monoclinic HfO2 (space group P21/c), Ba on Hf's site next to W on Hf's site
functional: DFT-HSE06
remark: the host may rearrange around Ba_Hf–W_Hf(+2); the host may rearrange around Ba_Hf(0)
E_bind for (Ba_Hf-W_Hf) (q = +2) formed from Ba_Hf (q = 0) + W_Hf (q = +2) (positive if bound): -0.15 eV

monoclinic ZrO2 (space group P21/c), Al on Zr's site next to N on O's site
functional: DFT-HSE06
remark: Al_Zr–N_O(+6) has rearranged away from the named sites; Al_Zr–N_O(+6) may not be converged; the host may rearrange around Al_Zr(+1)
E_bind for (Al_Zr-N_O) (q = +6) formed from Al_Zr (q = +1) + N_O (q = +5) (positive if bound): 3.39 eV